First-principles data

rev-vdW-DF2//r2SCAN+rVV10 predicts that the reaction Hf(NEtMe)4 → Hf(NEtMe)3* + NEtMe* (with further changes of bonds; Hf(NEtMe)4 = tetrakis(ethylmethylamido)hafnium) on bare NiSi(010), in the setting Pnma, whose b is the shortest axis (2.26 nm² cell) (remark: not checked against measurements; other bonds change too; the slab has a lower form) has a ΔE, separated reactants → adsorbed products, annealed surface of -1.58 eV.
rev-vdW-DF2//r2SCAN+rVV10 gives the reaction O-H* + Ru(EtCp)2 → O-Ru(EtCp)* + EtCpH (Ru(EtCp)2 = bis(ethylcyclopentadienyl)ruthenium) on amorphous-like RuO2 layer on Ru(0001) with 3.8 surface OH per nm² (modelling Ru's native oxide) (1.57 nm² supercell) (remark: not checked against measurements; its electronic state is in doubt; one patch of a glass that a learned potential made) a reaction energy from the separated reactants to the adsorbed products of -0.34 eV, a reaction energy including product desorption, relative to the separated reactants of 1.42 eV, a reaction energy between isolated reactants and isolated products, surface annealed of 0.96 eV and a product desorption energy of 1.77 eV.
rev-vdW-DF2//r2SCAN+rVV10 predicts that the reaction N-H* + HfCl4 → N-HfCl3* + HCl on Si(100)-(2×1) with one Si–NH2 and one Si–H per dimer and all Si–NH2 sites along the same edge of the row (1.18 nm² supercell) (remark: not checked against measurements) has a reaction energy including product desorption, relative to the separated reactants of 0.47 eV.
ωB97M-V//r2SCAN+rVV10 gives the reaction [C2H5O]* + HfCl4 → Cl* + [C2H5O]HfCl3 at a full inhibitor layer of ethanol (bound by EtOH + OH* → C2H5O* + H2O; 3.4 per nm²), less one molecule per cell, on amorphous MoO3 with 4.1 OH/nm² (model of the native oxide on Mo) (1.46 nm² supercell) (remark: not checked against measurements; one patch of a glass that a learned potential made; other bonds change too) a reaction energy including product desorption, relative to the separated reactants of 0.12 eV.
HSE06-D3(BJ)//r2SCAN+rVV10 gives the reaction Ru(C6H6)(chd) → Ru(C6H6)* + chd (Ru(C6H6)(chd) = (benzene)(1,3-cyclohexadiene)ruthenium) on hydroxylated monoclinic ZrO2(-111), with 4.5 bridging OH per nm² (1.33 nm² cell) (remark: not checked against measurements) a reaction energy from the separated reactants to the adsorbed products of 0.29 eV, a reaction energy including product desorption, relative to the separated reactants of 1.07 eV, a reaction energy between isolated reactants and isolated products, surface annealed of 0.86 eV and a product desorption energy of 0.79 eV.
rev-vdW-DF2//r2SCAN+rVV10 gives the reaction Ru(tmm)(CO)3 → C7H5O3Ru* + H* (by C-H scission, and then H2O leaves to the gas; Ru(tmm)(CO)3 = tricarbonyl(trimethylenemethane)ruthenium) at a full inhibitor layer of ethanol (bound by EtOH + OH* → C2H5O* + H2O; 5.7 per nm²), less one molecule per cell, on (0001) surface of wurtzite CoO bearing 5.7 bridging OH groups per square nanometre, representing cobalt native oxide (1.40 nm² supercell) (remark: not checked against measurements; other bonds change too; the inhibitors move aside, over an unknown barrier; this method nearly closes the oxide's gap) a reaction energy from the separated reactants to the adsorbed products of 1.08 eV and a reaction energy including product desorption, relative to the separated reactants of 2.27 eV.
optB88-vdW//r2SCAN+rVV10 gives the reaction O-H* + Hf(NMe2)4 → O-Hf(NMe2)3* + HNMe2 (Hf(NMe2)4 = tetrakis(dimethylamido)hafnium) at a full inhibitor layer of 1-octanethiol (bound by OctSH + OH* → C8H17S* + H2O; 4.2 per nm²), less one molecule per cell, on amorphous HfO2 with 6.7 OH/nm² (1.19 nm² supercell) (remark: not checked against measurements; a surface atom is drawn up, over an unknown barrier; one patch of a glass that a learned potential made) a reaction energy from the separated reactants to the adsorbed products of 0.02 eV.
optB88-vdW//r2SCAN+rVV10 predicts that the reaction HfCp2Me2 → Hf(C5H5)2Me* + Me* (HfCp2Me2 = bis(cyclopentadienyl)dimethylhafnium) at a full inhibitor layer of aniline (bound by aniline → C6H6N* + ½ H2; 2.7 per nm²), less one molecule per cell, on bare W(110) (1.48 nm² cell) (remark: not checked against measurements) has a reaction energy from the separated reactants to the adsorbed products of -0.79 eV.
optB88-vdW//r2SCAN+rVV10 predicts that the reaction C6H9* + H2O → BuCCH + OH* at a full inhibitor layer of 1-hexyne (bound by BuCCH → C6H9* + ½ H2; 6.3 per nm²) on clean (0001) surface of ruthenium (1.57 nm² supercell) (remark: r2SCAN+rVV10 missed its lab check on layers' densities and losses; other bonds change too) has a reaction energy from the separated reactants to the adsorbed products of 0.43 eV, a reaction energy including product desorption, relative to the separated reactants of 2.17 eV and a product desorption energy of 1.75 eV.
rev-vdW-DF2//r2SCAN+rVV10 gives the reaction Ru(EtCp)* + H2 → RuH* + EtCpH on AlN(0001), with NH2 on three in four of the top Al atoms and NH3 on the rest, carrying the product of N-H* + Ru(EtCp)(dmpd) → N-Ru(EtCp)* + Hdmpd (1.00 nm² supercell) (remark: not checked against measurements; the polar slab has an unscreened field; the precursor's own reaction is doubtful) a reaction energy from the separated reactants to the adsorbed products of 0.93 eV.
optB88-vdW//r2SCAN+rVV10 gives the reaction O-[C3H9Si]* + Al(iBu)3 → O-Al(iBu)2* + [C3H9Si]iBu (Al(iBu)3 = triisobutylaluminium) at a full inhibitor layer of (dimethylamino)trimethylsilane (bound by SiMe3(NMe2) + H* → SiC3H9* + C2H7N; 2.8 per nm²), less one molecule per cell, on amorphous SiO2 with 4.1 OH/nm² (1.45 nm² supercell) (remark: not checked against measurements; includes a rearrangement of the surface; one patch of a glass that a learned potential made; the slab has a lower form) a reaction energy from the separated reactants to the adsorbed products of -1.18 eV and a reaction energy including product desorption, relative to the separated reactants of -1.03 eV.
optB88-vdW//r2SCAN+rVV10 predicts that the reaction N-H* + Hf(MeCp)2Me(OMe) → N-Hf(MeCp)2Me* + MeOH (Hf(MeCp)2Me(OMe) = methoxo(methyl)bis(methylcyclopentadienyl)hafnium) on non-crystalline Si3N4 with areal densities of 4.3 F and 4.3 NH per square nanometre (1.16 nm² supercell) (remark: not checked against measurements; its edge-sharing tetrahedra may be unusually reactive; one patch of a glass that a learned potential made; the slab has a lower form) has a reaction energy from the separated reactants to the adsorbed products of -0.78 eV, a reaction energy including product desorption, relative to the separated reactants of -0.13 eV and a product desorption energy of 0.65 eV.
r2SCAN+rVV10 gives the reaction O-H* + MoO2Cl2 → O-MoO2Cl* + HCl at a full inhibitor layer of 3-hexyne (bound by hexyne + H* → C6H11*; 2.7 per nm²) on a-WO3 with 4.1 OH/nm² (W native oxide model) (1.46 nm² supercell) (remark: not checked against measurements; one patch of a glass that a learned potential made) a reaction energy from the separated reactants to the adsorbed products of 0.59 eV and a reaction energy including product desorption, relative to the separated reactants of 0.89 eV.
rev-vdW-DF2//r2SCAN+rVV10 gives the reaction O-H* + MoO2Cl2 → O-MoO2Cl* + HCl at a full inhibitor layer of butylsilane (bound by SiH3(nBu) + H* → SiC4H11* + H2; 2.7 per nm²), less one molecule per cell, on amorphous Al2O3 with 7.2 OH/nm² (1.11 nm² supercell) (remark: not checked against measurements; one patch of a glass that a learned potential made; the slab has a lower form) a reaction energy from the separated reactants to the adsorbed products of -0.39 eV.
r2SCAN+rVV10 predicts that the reaction MoO2Cl2 → MoO2Cl* + Cl* at a full inhibitor layer of bis(dimethylamino)dimethylsilane (bound by SiMe2(NMe2)2 → SiC4H12N* + C2H6N*; 1.3 per nm²) on bare cubic TaN(100), distorted (1.54 nm² cell) (remark: not checked against measurements; its electronic state is in doubt; the ideal slab's distortion is peculiar to this cell) has a reaction energy from the separated reactants to the adsorbed products of -6.61 eV.
rev-vdW-DF2//r2SCAN+rVV10 predicts that the reaction C2F3O* + H2 → C2HF3O + H* at a full inhibitor layer of CF3COOH (bound by CF3COOH → C2OF3* + O* + ½ H2; 3.9 per nm²) on clean (110) surface of molybdenum (1.54 nm² supercell) (remark: r2SCAN+rVV10 missed its lab check on layers' densities and losses) has a reaction energy from the separated reactants to the adsorbed products of -0.53 eV, a reaction energy including product desorption, relative to the separated reactants of 1.19 eV and a product desorption energy of 1.72 eV.
optB88-vdW//r2SCAN+rVV10 gives the reaction HfCl4 → HfCl4* (between the inhibitors) at a full inhibitor layer of p-toluidine (bound by toluidine → C7H8N* + ½ H2; 4.0 per nm²), less one molecule per cell, on bare Cu(111) (1.48 nm² cell) (remark: not checked against measurements; the inhibitors move aside, over an unknown barrier) a reaction energy from the separated reactants to the adsorbed products of -1.72 eV.
RPBE//r2SCAN+rVV10 gives the reaction Ru(PhEt)(Et-chd) → Ru(Et-chd)* + PhEt* (Ru(PhEt)(Et-chd) = (1-ethyl-1,4-cyclohexadiene)(ethylbenzene)ruthenium) on clean (0001) surface of cobalt (1.47 nm² supercell) (remark: not checked against measurements) a reaction energy from the separated reactants to the adsorbed products of 0.34 eV.
rev-vdW-DF2//r2SCAN+rVV10 predicts that the reaction Ru(tmm)(CO)3 → Ru(tmm)(CO)2* + CO* (Ru(tmm)(CO)3 = tricarbonyl(trimethylenemethane)ruthenium) at a full inhibitor layer of pinacolborane (bound by HBpin → HBpin*; 2.2 per nm²), less one molecule per cell, on clean TiN(100) surface (1.78 nm² supercell) (remark: not checked against measurements; its electronic state is in doubt; the inhibitors move aside, over an unknown barrier) has a reaction energy from the separated reactants to the adsorbed products of -1.21 eV.
r2SCAN+rVV10 predicts that the reaction Hf(NMe2)4 → C8H23HfN4* + H* (by C-H scission; Hf(NMe2)4 = tetrakis(dimethylamido)hafnium) at a full inhibitor layer of pyridine (bound by pyridine → C5H4N* + ½ H2; 4.2 per nm²) on clean (111) surface of platinum (1.67 nm² supercell) (remark: not checked against measurements; a product has no bond to the surface, and might desorb; the inhibitors move aside, over an unknown barrier) has a reaction energy from the separated reactants to the adsorbed products of 0.74 eV.
r2SCAN+rVV10 predicts that the reaction O-H* + Hf(MeCp)2Me(OMe) → O-Hf(MeCp)2Me* + MeOH (Hf(MeCp)2Me(OMe) = methoxo(methyl)bis(methylcyclopentadienyl)hafnium) on 4H-SiC(0001), with one OH on each top Si atom (0.98 nm² cell) (remark: not checked against measurements; on the hexagonally stacked one of this polytype's two terraces; the gaseous product is hardly bound there) has a reaction energy from the separated reactants to the adsorbed products of 0.76 eV.